Relaxed structures from a DFT study of Ti on Ge's site at the 90° Shockley partial in Ge (Fd-3m)

They can include metastable forms and reference structures, such as a clean host or a free molecule. Learned potentials proposed many of the starting structures, and made any amorphous part.

The defect in the dipole's cell (Ge575Ti), relaxed in r2SCAN:
576
Lattice="19.6782 -19.7375 0.0104 21.9969 19.7375 -0.0297 0 0 16.0607" pbc="T T T"
Ge 20.515 -16.856 0.012
Ge 22.795 -16.017 0.012
Ge 15.74 -13.565 0.013
Ge 22.7 -13.559 0.009
Ge 18.059 -12.737 0.013
Ge 24.978 -12.692 0.006
Ge 11.005 -10.285 0.013
Ge 18.024 -10.269 0.009
Ge 24.949 -10.25 0.003
Ge 20.346 -9.45 0.007
Ge 20.373 -6.987 0.008
Ge 27.267 -6.993 -0.005
Ge 15.732 -6.158 0.001
Ge 22.697 -6.164 0.003
Ge 29.575 -6.191 0.017
Ge 8.611 -6.144 0.009
Ge 15.832 -3.688 0.002
Ge 22.799 -3.703 0.004
Ge 29.608 -3.746 0.026
Ge 3.831 -2.878 0.019
Ge 18.204 -2.878 0.002
Ge 25.129 -2.88 -0.005
Ge 18.518 -0.425 0.009
Ge 1.134 0.414 0.028
Ge 20.851 0.418 -0.011
Ge 35.595 2.793 0.008
Ge 7.676 2.918 -0.006
Ge 21.147 2.871 0.001
Ge 14.357 3.022 0.016
Ge 23.494 3.701 0
Ge 16.659 3.767 0.003
Ge 30.653 6.078 0.021
Ge 16.72 6.204 0.006
Ge 23.607 6.163 -0.001
Ge 33.002 6.95 0
Ge 19.026 7.008 -0.002
Ge 25.95 6.972 0.002
Ge 25.982 9.441 -0.003
Ge 12.159 9.46 -0.014
Ge 19.047 9.456 0
Ge 14.458 10.258 0.023
Ge 21.351 10.282 -0.008
Ge 28.316 10.258 0.009
Ge 21.316 12.739 -0.011
Ge 28.29 12.737 -0.005
Ge 16.719 13.511 -0.016
Ge 23.621 13.563 -0.012
Ge 23.525 16.023 -0.015
Ge 18.9 16.825 -0.019
Ge 3.499 -0.414 0.08
Ge 7.952 0.45 0.071
Ge 30.596 3.568 0.057
Ge 14.432 12.69 0.057
Ge 31.92 -2.979 0.152
Ge 13.924 0.644 0.275
Ge 32.474 -0.634 0.686
Ge 11.605 0.65 1.304
Ge 34.804 -0.614 1.718
Ge 11.044 3.003 1.841
Ge 12.197 -6.082 1.943
Ge 12.233 -3.577 1.875
Ge 24.332 0.405 1.939
Ge 8.718 7.069 1.937
Ge 17.063 -16.854 2.017
Ge 19.354 -16.014 2.022
Ge 19.241 -13.557 2.017
Ge 26.128 -13.526 1.998
Ge 14.517 -12.773 2.019
Ge 21.542 -12.731 2.014
Ge 14.515 -10.281 2.01
Ge 21.504 -10.275 2.011
Ge 28.378 -10.247 1.982
Ge 16.85 -9.454 2.019
Ge 30.691 -9.492 2.002
Ge 9.836 -9.434 2.026
Ge 23.806 -9.441 2.012
Ge 30.682 -7.073 2.009
Ge 16.878 -6.976 2.022
Ge 23.828 -6.992 2.011
Ge 9.843 -6.925 2.012
Ge 19.222 -6.166 2.018
Ge 26.137 -6.177 2.004
Ge 5.035 -3.689 2.033
Ge 19.325 -3.7 2.021
Ge 26.219 -3.728 2.006
Ge 35.216 -3.009 2.008
Ge 21.673 -2.874 2.01
Ge 28.527 -2.934 2.042
Ge 7.356 -2.827 2.043
Ge 14.677 -2.815 1.987
Ge 28.758 -0.484 1.962
Ge 21.96 -0.42 1.991
Ge 17.489 0.425 2.039
Ge 39.378 0.419 1.98
Ge 4.271 2.886 2.014
Ge 17.716 2.882 2.015
Ge 24.649 2.858 1.995
Ti 34.121 3.492 1.981
Ge 27.042 3.642 1.991
Ge 20.037 3.707 2.011
Ge 6.514 3.77 1.979
Ge 13.272 3.9 1.997
Ge 27.126 6.125 1.998
Ge 34.182 6.07 2
Ge 20.144 6.164 2.007
Ge 13.299 6.306 2.011
Ge 29.489 6.917 2.038
Ge 15.609 7.038 2.014
Ge 22.464 6.994 2.005
Ge 29.507 9.423 2.015
Ge 15.611 9.465 2.025
Ge 22.499 9.456 2.004
Ge 17.904 10.283 2.008
Ge 24.821 10.278 2.002
Ge 17.865 12.726 2.005
Ge 24.796 12.745 2
Ge 20.153 13.554 1.999
Ge 27.116 13.579 2.002
Ge 20.055 16.005 1.991
Ge 22.334 16.846 1.991
Ge 22.025 19.308 1.999
Ge 32.969 -6.276 2.102
Ge 15.176 -0.384 2.085
Ge 4.673 0.434 2.087
Ge 31.655 2.675 2.129
Ge 32.952 -3.853 2.161
Ge 7.087 -0.355 2.196
Ge 31.031 0.305 2.413
Ge 11.741 -0.356 3.607
Ge 35.777 0.366 3.829
Ge 11.13 -2.765 3.91
Ge 38.187 -0.436 3.93
Ge 27.643 0.374 3.945
Ge 9.889 3.856 3.862
Ge 9.874 6.279 3.921
Ge 20.524 -16.851 4.031
Ge 22.8 -16.009 4.031
Ge 15.736 -13.578 4.019
Ge 22.695 -13.559 4.023
Ge 18.056 -12.747 4.023
Ge 24.981 -12.728 4.017
Ge 11.002 -10.291 4.032
Ge 18.026 -10.28 4.022
Ge 24.94 -10.284 4.015
Ge 20.346 -9.459 4.02
Ge 27.232 -9.466 3.998
Ge 13.336 -9.428 4.009
Ge 20.375 -6.997 4.019
Ge 27.231 -7.04 4.01
Ge 13.351 -6.923 3.986
Ge 29.541 -6.309 4.014
Ge 22.694 -6.168 4.018
Ge 8.681 -6.056 4.031
Ge 15.713 -6.129 4.027
Ge 29.562 -3.905 4.028
Ge 36.333 -3.768 4.038
Ge 22.794 -3.711 4.014
Ge 15.787 -3.647 4.035
Ge 8.67 -3.534 4.023
Ge 3.802 -2.888 4.03
Ge 18.181 -2.862 4.03
Ge 25.114 -2.889 4.01
Ge 3.48 -0.424 4.036
Ge 25.332 -0.432 3.989
Ge 1.154 0.424 4.01
Ge 20.869 0.416 4.035
Ge 28.128 2.809 4.049
Ge 14.293 2.91 3.981
Ge 21.16 2.872 4.015
Ge 35.548 2.851 3.979
Ge 7.625 3.017 4.014
Ge 16.605 3.714 4.018
Ge 23.508 3.698 4.004
Ge 37.861 3.691 4.007
Ge 16.698 6.167 4.02
Ge 23.619 6.166 4.007
Ge 32.997 6.94 4.008
Ge 19.007 6.985 4.013
Ge 25.965 6.978 4.002
Ge 12.161 7.075 4.014
Ge 19.036 9.437 4.011
Ge 12.153 9.493 4.021
Ge 26.001 9.458 4.004
Ge 14.466 10.248 4.041
Ge 21.34 10.27 4.011
Ge 28.34 10.293 4.013
Ge 21.306 12.727 4.008
Ge 28.338 12.79 4.005
Ge 16.718 13.527 4.022
Ge 23.609 13.552 4.004
Ge 23.505 16.009 3.998
Ge 18.902 16.847 3.995
Ge 18.497 -0.409 4.087
Ge 14.034 0.448 4.064
Ge 30.565 3.553 4.144
Ge 30.645 6.066 4.074
Ge 14.448 12.67 4.074
Ge 31.792 -3.007 4.183
Ge 8.052 0.628 4.3
Ge 31.218 -0.659 4.722
Ge 10.361 0.641 5.342
Ge 28.902 -0.65 5.754
Ge 34.887 -0.443 5.944
Ge 39.36 0.409 5.94
Ge 10.924 2.983 5.87
Ge 17.05 -16.864 6.047
Ge 19.345 -16.024 6.042
Ge 19.231 -13.565 6.036
Ge 26.126 -13.509 6.039
Ge 14.555 -12.741 6.026
Ge 21.534 -12.741 6.033
Ge 14.528 -10.263 6.014
Ge 21.494 -10.284 6.031
Ge 28.386 -10.257 6.001
Ge 23.797 -9.458 6.023
Ge 30.685 -9.459 6.037
Ge 9.834 -9.44 6.042
Ge 16.861 -9.446 6.026
Ge 16.89 -6.977 6.023
Ge 23.814 -7.011 6.026
Ge 30.679 -7.038 6.045
Ge 9.842 -6.935 6.036
Ge 19.231 -6.167 6.026
Ge 26.119 -6.207 6.018
Ge 12.192 -6.091 6.01
Ge 26.174 -3.772 6.022
Ge 5.017 -3.712 6.027
Ge 19.338 -3.706 6.025
Ge 12.22 -3.587 5.985
Ge 28.476 -3.028 6.01
Ge 21.684 -2.875 6.024
Ge 35.169 -2.915 6.022
Ge 7.318 -2.823 6.02
Ge 21.976 -0.423 6.037
Ge 24.308 0.42 6.019
Ge 4.276 2.9 6.028
Ge 17.702 2.875 6.029
Ge 24.619 2.873 6.028
Ge 13.233 3.745 5.998
Ge 20.033 3.699 6.02
Ge 26.987 3.686 6.032
Ge 34.316 3.671 6.02
Ge 6.525 3.794 6.043
Ge 34.229 6.148 6.01
Ge 13.268 6.191 6.006
Ge 20.141 6.161 6.02
Ge 27.108 6.154 6.022
Ge 8.735 7.048 5.956
Ge 15.574 6.993 6.029
Ge 22.466 6.984 6.016
Ge 29.467 6.955 6.048
Ge 15.594 9.433 6.045
Ge 22.498 9.446 6.016
Ge 29.497 9.446 6.028
Ge 17.895 10.25 6.019
Ge 24.821 10.264 6.014
Ge 17.868 12.693 6.015
Ge 24.79 12.732 6.009
Ge 20.148 13.557 6.012
Ge 27.108 13.56 6.011
Ge 20.059 16.015 6.008
Ge 22.341 16.85 6.007
Ge 22.045 19.317 5.981
Ge 32.978 -6.264 6.087
Ge 32.952 -3.842 6.141
Ge 14.632 -2.814 6.068
Ge 6.806 -0.384 6.129
Ge 4.504 0.432 6.067
Ge 17.318 0.43 6.096
Ge 31.983 2.803 6.125
Ge 14.892 -0.345 6.203
Ge 32.606 0.392 6.424
Ge 10.23 -0.389 7.62
Ge 10.851 -2.802 7.916
Ge 27.939 0.343 7.854
Ge 36.039 0.383 7.918
Ge 9.893 3.844 7.911
Ge 20.518 -16.855 8.05
Ge 22.797 -16.016 8.046
Ge 15.738 -13.563 8.041
Ge 22.7 -13.558 8.04
Ge 18.057 -12.736 8.044
Ge 24.978 -12.692 8.037
Ge 11.008 -10.297 8.048
Ge 18.023 -10.269 8.04
Ge 24.949 -10.25 8.034
Ge 13.345 -9.455 8.024
Ge 20.345 -9.449 8.038
Ge 27.251 -9.432 8.009
Ge 13.377 -6.967 8.001
Ge 20.373 -6.987 8.039
Ge 27.268 -6.992 8.026
Ge 15.731 -6.159 8.033
Ge 22.698 -6.163 8.035
Ge 29.575 -6.191 8.048
Ge 8.612 -6.144 8.041
Ge 36.321 -3.791 8.006
Ge 8.529 -3.667 8.028
Ge 15.831 -3.689 8.034
Ge 22.801 -3.702 8.036
Ge 18.203 -2.879 8.033
Ge 25.132 -2.878 8.027
Ge 18.516 -0.426 8.041
Ge 25.514 -0.433 7.961
Ge 38.343 -0.434 7.98
Ge 20.849 0.418 8.022
Ge 28.204 2.811 7.987
Ge 35.529 2.82 8.033
Ge 7.678 2.919 8.024
Ge 21.144 2.871 8.034
Ge 14.357 3.022 8.046
Ge 23.49 3.702 8.035
Ge 37.832 3.709 8.023
Ge 16.659 3.768 8.034
Ge 30.649 6.086 8.044
Ge 16.72 6.204 8.036
Ge 23.607 6.164 8.03
Ge 9.867 6.265 7.965
Ge 32.998 6.934 8.02
Ge 12.165 7.04 8.008
Ge 19.025 7.009 8.029
Ge 25.95 6.973 8.032
Ge 25.982 9.442 8.028
Ge 12.159 9.46 8.017
Ge 19.047 9.457 8.031
Ge 21.35 10.283 8.022
Ge 28.316 10.256 8.039
Ge 21.315 12.74 8.02
Ge 28.29 12.736 8.025
Ge 16.719 13.511 8.012
Ge 23.62 13.564 8.018
Ge 23.524 16.024 8.016
Ge 18.894 16.836 8.012
Ge 29.608 -3.746 8.057
Ge 3.83 -2.878 8.05
Ge 3.499 -0.414 8.112
Ge 1.134 0.415 8.061
Ge 7.953 0.45 8.101
Ge 30.62 3.583 8.066
Ge 14.458 10.258 8.053
Ge 14.432 12.691 8.087
Ge 31.919 -2.983 8.182
Ge 13.924 0.644 8.305
Ge 32.48 -0.64 8.706
Ge 11.605 0.651 9.335
Ge 34.792 -0.627 9.748
Ge 12.233 -3.578 9.905
Ge 11.044 3.003 9.871
Ge 19.239 -13.556 10.048
Ge 26.129 -13.525 10.029
Ge 14.507 -12.797 10.049
Ge 21.541 -12.731 10.045
Ge 14.502 -10.299 10.041
Ge 21.505 -10.273 10.042
Ge 28.379 -10.246 10.013
Ge 30.692 -9.492 10.032
Ge 23.808 -9.438 10.043
Ge 30.683 -7.074 10.039
Ge 23.834 -6.987 10.042
Ge 9.844 -6.928 10.043
Ge 19.219 -6.17 10.048
Ge 26.143 -6.168 10.034
Ge 12.197 -6.083 9.974
Ge 26.234 -3.715 10.037
Ge 35.22 -3.016 10.036
Ge 21.672 -2.875 10.041
Ge 14.676 -2.816 10.018
Ge 21.962 -0.42 10.022
Ge 28.803 -0.449 9.992
Ge 24.335 0.406 9.97
Ge 39.369 0.419 10.013
Ge 4.276 2.886 10.043
Ge 17.714 2.883 10.046
Ge 24.654 2.86 10.026
Ge 34.169 3.532 10.031
Ge 27.05 3.644 10.022
Ge 20.034 3.708 10.042
Ge 6.518 3.771 10.01
Ge 13.272 3.901 10.028
Ge 27.128 6.126 10.028
Ge 34.16 6.053 10.025
Ge 20.144 6.165 10.037
Ge 13.299 6.306 10.041
Ge 15.608 7.038 10.044
Ge 22.464 6.995 10.035
Ge 8.719 7.07 9.968
Ge 29.508 9.423 10.045
Ge 22.499 9.457 10.033
Ge 17.903 10.283 10.037
Ge 24.821 10.279 10.032
Ge 17.864 12.727 10.034
Ge 24.796 12.746 10.029
Ge 20.152 13.556 10.028
Ge 27.117 13.578 10.032
Ge 20.052 16.007 10.019
Ge 22.331 16.847 10.02
Ge 22.019 19.309 10.03
Ge 17.049 -16.854 10.051
Ge 19.345 -16.014 10.053
Ge 16.841 -9.464 10.05
Ge 9.839 -9.439 10.057
Ge 16.874 -6.984 10.053
Ge 32.97 -6.277 10.132
Ge 5.035 -3.69 10.063
Ge 19.324 -3.702 10.052
Ge 28.546 -2.911 10.073
Ge 7.356 -2.826 10.073
Ge 15.175 -0.384 10.116
Ge 4.676 0.434 10.117
Ge 17.488 0.425 10.07
Ge 31.706 2.763 10.145
Ge 29.492 6.919 10.069
Ge 15.611 9.465 10.055
Ge 32.953 -3.853 10.192
Ge 7.089 -0.355 10.226
Ge 31.099 0.354 10.445
Ge 11.74 -0.356 11.638
Ge 11.13 -2.765 11.94
Ge 35.76 0.352 11.853
Ge 9.89 3.856 11.892
Ge 24.982 -12.726 12.046
Ge 24.941 -10.283 12.045
Ge 20.344 -9.46 12.05
Ge 27.233 -9.464 12.028
Ge 13.335 -9.43 12.04
Ge 20.376 -6.998 12.049
Ge 27.234 -7.037 12.04
Ge 13.351 -6.925 12.016
Ge 29.544 -6.305 12.043
Ge 22.695 -6.166 12.047
Ge 22.798 -3.709 12.044
Ge 25.12 -2.885 12.039
Ge 25.346 -0.428 12.016
Ge 38.176 -0.439 11.963
Ge 1.156 0.423 12.036
Ge 27.66 0.381 11.971
Ge 35.49 2.822 12.011
Ge 14.292 2.91 12.012
Ge 21.159 2.872 12.044
Ge 7.626 3.017 12.044
Ge 16.604 3.714 12.049
Ge 23.507 3.699 12.032
Ge 37.815 3.684 12.021
Ge 23.621 6.166 12.036
Ge 9.875 6.279 11.952
Ge 33 6.92 12.048
Ge 19.007 6.986 12.043
Ge 25.967 6.978 12.033
Ge 12.161 7.074 12.045
Ge 19.035 9.438 12.041
Ge 26.002 9.458 12.034
Ge 21.339 10.27 12.041
Ge 28.341 10.291 12.044
Ge 21.306 12.727 12.036
Ge 28.338 12.789 12.035
Ge 23.609 13.552 12.034
Ge 23.505 16.009 12.027
Ge 18.901 16.847 12.026
Ge 20.529 -16.851 12.053
Ge 22.804 -16.008 12.057
Ge 15.73 -13.584 12.052
Ge 22.696 -13.558 12.052
Ge 18.051 -12.751 12.053
Ge 11.007 -10.306 12.059
Ge 18.023 -10.284 12.052
Ge 8.682 -6.055 12.06
Ge 15.712 -6.131 12.057
Ge 29.569 -3.9 12.057
Ge 36.334 -3.772 12.069
Ge 15.786 -3.648 12.065
Ge 8.67 -3.534 12.053
Ge 3.802 -2.889 12.059
Ge 18.18 -2.863 12.06
Ge 3.481 -0.425 12.064
Ge 18.496 -0.409 12.117
Ge 14.033 0.448 12.094
Ge 20.868 0.417 12.064
Ge 28.161 2.812 12.068
Ge 30.644 6.078 12.112
Ge 16.697 6.168 12.05
Ge 12.153 9.493 12.052
Ge 14.466 10.247 12.071
Ge 14.448 12.669 12.105
Ge 16.718 13.524 12.053
Ge 31.797 -3.001 12.214
Ge 30.61 3.574 12.187
Ge 8.053 0.628 12.33
Ge 31.235 -0.648 12.752
Ge 10.362 0.641 13.373
Ge 28.912 -0.645 13.782
Ge 10.924 2.983 13.901
Ge 17.054 -16.866 14.045
Ge 14.529 -10.263 14.045
Ge 28.386 -10.257 14.031
Ge 26.121 -6.204 14.048
Ge 12.191 -6.091 14.04
Ge 12.22 -3.587 14.015
Ge 28.482 -3.023 14.038
Ge 7.318 -2.823 14.049
Ge 34.883 -0.46 13.972
Ge 24.31 0.421 14.043
Ge 39.362 0.406 13.965
Ge 24.624 2.873 14.05
Ge 13.233 3.745 14.029
Ge 20.033 3.699 14.049
Ge 26.995 3.684 14.047
Ge 13.268 6.191 14.037
Ge 20.141 6.161 14.05
Ge 8.734 7.048 13.986
Ge 22.466 6.984 14.046
Ge 22.498 9.446 14.045
Ge 17.895 10.25 14.05
Ge 24.821 10.264 14.044
Ge 17.868 12.693 14.046
Ge 24.79 12.731 14.039
Ge 20.149 13.554 14.042
Ge 27.108 13.559 14.041
Ge 20.061 16.011 14.035
Ge 22.343 16.849 14.036
Ge 22.048 19.316 14.007
Ge 19.347 -16.025 14.057
Ge 19.23 -13.566 14.063
Ge 26.126 -13.51 14.069
Ge 14.555 -12.742 14.06
Ge 21.534 -12.74 14.062
Ge 21.495 -10.284 14.06
Ge 23.798 -9.457 14.052
Ge 30.685 -9.46 14.067
Ge 9.835 -9.441 14.065
Ge 16.861 -9.447 14.056
Ge 16.89 -6.977 14.053
Ge 23.815 -7.009 14.055
Ge 30.678 -7.04 14.075
Ge 9.842 -6.936 14.063
Ge 32.977 -6.266 14.118
Ge 19.231 -6.167 14.055
Ge 26.179 -3.769 14.051
Ge 5.017 -3.712 14.057
Ge 19.339 -3.705 14.054
Ge 21.685 -2.875 14.052
Ge 35.168 -2.925 14.055
Ge 14.631 -2.814 14.098
Ge 21.978 -0.422 14.063
Ge 4.504 0.432 14.096
Ge 17.317 0.43 14.126
Ge 4.277 2.899 14.056
Ge 17.702 2.875 14.059
Ge 34.329 3.664 14.074
Ge 6.525 3.793 14.072
Ge 34.232 6.143 14.054
Ge 27.11 6.153 14.053
Ge 15.574 6.993 14.059
Ge 29.468 6.956 14.089
Ge 15.593 9.433 14.075
Ge 29.498 9.447 14.061
Ge 32.95 -3.845 14.172
Ge 6.806 -0.385 14.158
Ge 14.892 -0.345 14.233
Ge 31.991 2.808 14.183
Ge 32.61 0.393 14.468
Ge 10.23 -0.389 15.651
Ge 10.851 -2.802 15.946
Ge 27.93 0.338 15.882
Ge 36.063 0.359 15.928
Ge 9.892 3.843 15.942
Ge 27.25 -9.433 16.038
Ge 13.377 -6.964 16.031
Ge 36.321 -3.791 16.042
Ge 25.507 -0.435 15.987
Ge 38.362 -0.448 16.008
Ge 28.185 2.808 16.011
Ge 37.874 3.704 16.03
Ge 9.867 6.265 15.996
Ge 12.165 7.039 16.039
Ge 13.346 -9.452 16.054
Ge 8.528 -3.667 16.058
